Simulation summary

Within rev-vdW-DF2, polar α-In2Se3-type monolayer In2Te3 covered with a monolayer of HfSe2 (2×2 on √3×√3 cells at 30° twist, polar layer strained to fit, change on reversing P from away from HfSe2 to toward it) (remark: not checked against measurements; rough, as the gap is nearly or fully closed) is found to have an ESP step change (top-side vacuum minus bottom-side vacuum) of 1.329 V, a Δ[E_VBM(HfSe2) − E_VBM(polar layer)] of -0.500 eV, a change in conduction band alignment (CBM of HfSe2 referenced to the polar layer's CBM) of -0.504 eV and a change in the average electrostatic potential at the HfSe2 atoms relative to that at the polar-layer atoms of 0.498 V.
The recoil ejection of AlF from the surface of rearranged form of amorphous Al2O3 with F (kick along the outward normal to the group AlF as a whole with ligands that it shared with its neighbours, which has 4 Al-O, 1 Al-F and 1 F-Al bonds to the surface and whose Al lies 2.99 Å below the highest atom, 1.11 nm² cell at 0 K) was studied in PBEsol on r2SCAN geometries (remark: not checked against measurements; a learned potential made the glass), where its frozen-geometry removal energy E_rem of neutral AlF equals 12.74 eV.
Within rev-vdW-DF2, HCOOH on CO-precovered Ir(211) (9.1 CO/nm²) (slab area 1.09 × 10⁻¹⁴ cm² per cell) is found to have a net adsorbate charge (Bader partitioning of the electron density) of 0.10 e, a work function change upon adsorption, ΔΦ of -0.33 eV and a highest-frequency harmonic mode of the adsorbate of 3313 cm^-1.
The band of the N-H stretch of NH bonded to two Si (2 modes per cell) at the reacting site after the step N-H* + HfCl4 → N-HfCl3* + HCl on β-Si3N4(10-10) with 4.5 NH2/nm² and 4.5 NH/nm² (computational cell 1.3 nm² in area) was studied in rev-vdW-DF2 (remark: the product may have lower forms), where its mean length of the bonds involved in the stretch equals 1.020 angstrom.
P63mc 4H-SiC with 1.56% substitution of Si by V (7.6×10²⁰ cm⁻³) (periodically repeated neutral dopants, k site coordinated by 4 C, r2SCAN lattice constants of the pristine host, site symmetry m, no SOC) was studied in HSE06 on r2SCAN geometries (remark: not checked against measurements; another form is close in energy, and other methods may prefer it), where its calculated average energy above EV of the second-lowest majority-spin defect band in the gap equals 2.81 eV, its calculated second-lowest majority-spin in-gap impurity band bottom above the VBM equals 2.76 eV, its calculated top of the second-lowest in-gap impurity band (majority spin) vs. VBM equals 2.84 eV, its electron occupancy of the next-to-lowest majority-spin impurity band in the gap equals 0.0 %, its fraction of the second-lowest majority-spin impurity band in the gap localized on V equals 83 % and its percentage of the second-lowest-energy majority-spin dopant-induced gap band residing on atoms next to vanadium equals 2 %.
Within r2SCAN, an In atom (neighbours O at 2.05, 2.06, 2.07 and 2.11 Å; nearest metal In at 3.32 Å; 2.23 Å from the defect) at an O vacancy (charge +2; the missing O was bonded to 3 In; nearest metals In at 2.1 Å, In at 2.2 Å, In at 2.5 Å, In at 3.4 Å and In at 3.8 Å) in non-crystalline In2O3 (remark: not checked against measurements; a learned potential made the glass; without the cell's charged background, about 0.2 eV higher per unit of positive charge; with the core hole its sign may differ) is found to have an In 1s binding energy shift in the initial-state approximation, relative to the In mean in the pristine film of 0.68 eV and a defect-induced initial-state shift in the In 1s binding energy of the same atom of 0.84 eV.
Within RPBE//rev-vdW-DF2, COH adsorbate on Al/Cu-terminated θ-phase CuAl2(101) (remark: the same calculation in rev-vdW-DF2 missed its lab check) is found to have a formation energy referenced to gas-phase CH4, H2O and H2 of 3.33 eV.
a substitutional silver impurity at the Σ5 (210)[001] symmetric tilt grain boundary in face-centered cubic copper (coverage of 1 Ag per 0.14 nm² of grain boundary, loaded in tension perpendicular to the boundary at 0 K without Poisson contraction, 30-site bicrystal supercell with a smallest lateral dimension of 3.6 Å and boundaries separated by 12 Å, strain referenced to the pristine bicrystal's length) was studied in r2SCAN, where its length of the most elongated Cu–Cu bond at 0% strain equals 2.37 angstrom and its largest void radius at 0% strain (measured to the nearest nucleus) equals 2.1 angstrom.
Within RPBE//rev-vdW-DF2, the reaction Mo(CH2CHCHCH2)3* → Mo(CH2CHCHCH2)2(CH2CHCCH2)* + H* on Mo(110) precovered with 11.4 O per nm² (1.75 nm² cell) (remark: the layer has a lower arrangement that the search missed; the barrier may be far too high, as the path may not begin at the reactant's lowest pose; the layer rearranges into a higher form than its reference, and a lower one may exist; the clean surface was searched harder than the layer; it binds differently on the clean surface) is found to have an ETS(covered) − ETS(clean), both relative to the gas phase of 3.85 eV.
Within HSE06 on r2SCAN geometries, an extra Co atom in amorphous SiO2 of ordinary density, built by bond switching (charge 0, mean over cells' lowest sites) (remark: not checked against measurements; the glass is a bond-switching model) is found to have an insertion energy relative to an isolated Co atom of -0.36 eV.
the electron-impact fragmentation of TaCl5(OH2) gas into the anion TaCl5⁻ and the cation H2O⁺ was studied in CCSD(T)//ωB97X-D3(BJ) (remark: not checked against measurements), where its thermodynamic threshold energy at 0 K equals 10.68 eV.
Within r2SCAN, an additional vanadium atom in the amorphous WSi2 matrix (largest-void insertion with ionic relaxation, mean of the per-site values) (remark: a learned potential made the glass) is found to have an electrons lost by V at its resting site (Bader analysis) of 0.89 e, a volume of the Bader basin of V at its resting site of 10.4 Å^3, a magnetic moment of V at its equilibrium site of 0.9 μB and a separation of the vanadium atom from its closest neighbor in the relaxed state of 2.40 angstrom.